DFT results

ordered Si0.25Ge0.75S (Cm)
functional: HSE06+D3(BJ)
atomic volume: 22.6 Å³ per atom

ordered Ga0.6Al0.4P0.2As0.8 (Cm)
functional: r2SCAN meta-GGA
atomic volume: 22.3 Å³ per atom

HfTi4C2N3 (I4mm)
functional: GGA-PBEsol
atomic volume: 10.0 Å³ per atom

Ti2FePdSb2 (I-42d)
functional: MACE-MPA-0 (machine-learned potential)
atomic volume: 17.9 Å³ per atom

Ti7PtAg4 (C2/m)
functional: GGA-PBEsol
atomic volume: 16.1 Å³ per atom

Al2GaPAs2 (Imm2)
functional: MACE-MPA-0 (machine-learned potential)
atomic volume: 22.5 Å³ per atom

KHSe3 (P-1)
functional: GGA-PBEsol
atomic volume: 25.5 Å³ per atom

Sc6AlGaO (F-43m)
functional: HSE06 hybrid DFT
atomic volume: 18.9 Å³ per atom